DFT results

At the rev-vdW-DF2 level, the dissociation of adsorbed COOH into adsorbed CO and OH on Si-terminated ZrSi2(021) (lattice parameters c < a < b) (remark: not checked against measurements) shows a ΔE_rxn (species adsorbed separately) of -0.75 eV.
At the r²SCAN+rVV10//rev-vdW-DF2 level, cleavage of SiH2Cl2* into SiHCl2* and H* on CoSi(100) with Co/Si termination and 1.9 preadsorbed EtCp per nm² (in-plane cell area 1.56 nm²) (remark: not checked against measurements; it may split as it lands; the slab's lower magnetic state isn't used) shows a ΔE_rxn (species adsorbed separately) of 0.13 eV.
According to r²SCAN+rVV10, the etch step (*N)2(*NH)SiF + HF(g) + NH3(g) → (*N)(*NH)SiF2 + *NH + NH3(g) (HF breaking the Si-N back bond (to *N), with NH3 as the proton's relay) on β-Si3N4(0001) terminated with 6.0 NH2/nm² and 6.0 NH/nm² (surface area of 1.50 nm² per cell) (remark: not checked against measurements) has a ΔE_r from isolated reactants to desorbed products of 0.01 eV, a minimum ΔE_rxn over the sites sampled (separated reactants → separated products) of -0.27 eV and a reaction energy to the adsorbed products, referenced to the separated reactants, excluding desorption of -0.21 eV.
According to r²SCAN on r²SCAN+rVV10 geometries, the reaction Ge-O + NH3 → Ge-NH2 + H-O of one molecule with one Ge-O bond in glassy GeO2 (one chosen typical bond, 1.76 Å, Ge under attack bonded to O at 1.74, 1.75, 1.76, 1.77 Å, leaving O with 2 Ge inclined 126° to the bond) (remark: the same calculation in r2SCAN+rVV10 missed its lab check on reaction energies; a learned potential made the glass; other bonds change too; the attacked bond doesn't fully break) has an E(product) − E(empty glass) − E(free molecule) of 0.25 eV.
At the r²SCAN+rVV10//rev-vdW-DF2 level, CH3CH2OH* → CH3CH2O* + H* on Ru(0001) precovered with 2.9 tmm nm⁻² (1.02 nm² cell, tmm: trimethylenemethane) (remark: not checked against measurements) shows a ΔE_rxn (species adsorbed separately) of -0.64 eV.
According to r²SCAN+rVV10//rev-vdW-DF2, the elementary step SiH2N(CH3)2* → N(CH3)2* + SiH2* over Mo/Si-terminated MoSi2(110) (tetragonal phase) (remark: not checked against measurements) has a ΔE_rxn (species adsorbed separately) of 0.00 eV.
At the RPBE//rev-vdW-DF2 level, the reaction Al(CH3)Cl* → AlCl* + CH3* on Rh(100) (remark: this method puts whole depositions too far uphill) shows a ΔE_rxn (species adsorbed separately) of -0.41 eV.
At the RPBE//r²SCAN+rVV10 level, the reaction O-H* + O-Zr(NMe2)3* → (O)2Zr(NMe2)2* + HNMe2 (later ligand exchange; following O-H* + Zr(NMe2)4 → O-Zr(NMe2)3* + HNMe2; the grafted Zr is bonded to one O and one OH of the surface) on α-cristobalite SiO2(101) with 4.9 single silanols per nm² (1.63 nm² cell) (remark: not checked against measurements; the starting surface has a lower form) shows a ΔE_rxn (to separated products) of -0.93 eV, a reaction energy to separated products at the most favourable site found of -1.09 eV, a ΔE_r to the adsorbed state, before desorption of -0.78 eV and a desorption energy of the gas-phase product of -0.15 eV.
At the RPBE//r²SCAN+rVV10 level, the reaction O-H* + HfCl4 → O-HfCl3* + HCl (first ligand exchange) on hydroxylated monoclinic HfO2(-111) surface bearing 2.3 terminal OH, 2.3 bridging OH and 2.3 H2O per nm² (in-plane supercell area of 1.31 nm²) (remark: not checked against measurements; other bonds change too) shows a ΔE from infinitely separated reactants to infinitely separated products of 0.31 eV.
At the RPBE//rev-vdW-DF2 level, the reaction MoO2(CH3C(O)CHC(CH2)O)(acac)* → MoO2(acac)* + CH3C(O)CHC(CH2)O* on Mo(111) (acac: acetylacetonate) (remark: this method puts whole depositions too far uphill) shows a ΔE_rxn (species adsorbed separately) of -0.71 eV.
At the r²SCAN+rVV10 level, the etch step *GaF + HF(g) → *GaF-F + H (on 1 O), where F is shared with In (HF splitting its H-F bond; once the site has reacted with 1 HF) on amorphous InGaZnO4 with no adsorbates or capping groups (at a site with one Ga that starts bonded to O at 1.87, O at 1.89, O at 1.90, O at 1.94 and F at 2.20 Å, 1.16 nm² cell) (remark: not checked against measurements; one patch of a glass that a learned potential made; the product is barely a minimum; the reference surface relaxed to a lower form) shows a reaction energy from separated reactants to product of -1.17 eV.
At the rev-vdW-DF2//r²SCAN+rVV10 level, the ligand transfer F* + Hacac → acac* + HF, which hands acac to a top Ga atom (originally bonded to 3 N and 3 F) on GaN(0001), with three F for every four top Ga atoms (1.40 nm² cell) (remark: not checked against measurements; other bonds change too; the polar slab has an unscreened field) shows a ΔE_r from isolated reactants to desorbed products of -1.37 eV, a reaction energy to the adsorbed products, referenced to the separated reactants, excluding desorption of -2.49 eV and a product desorption energy of 1.12 eV.